First-principles data

Compound, Case, Functional, Remark, Initial-state O 1s core-level binding energy shift relative to the O average in the defect-free film [eV], Initial-state ΔBE(O 1s) vs. the same atom without the defect [eV]
low-density amorphous InGaZnO4 (4.75 g/cm³), "O atom (bonded to 2 In and 1 Ga; 3.44 Å from the defect) at interstitial H (charge -1; as a hydroxyl; nearest metals Zn at 2.5 Å, In at 2.8 Å, Ga at 2.9 Å, In at 2.9 Å and Ga at 3.5 Å)", r²SCAN, "not checked against measurements; a learned potential made the glass; it may ionize in a larger cell; metals trap two of the electrons, and in HSE06 such forms are almost never as stable as charge +1; includes a lasting rearrangement of the glass; without the cell's charged background, about 0.2 eV higher per unit of positive charge; with the core hole its sign may differ", -0.59, -0.51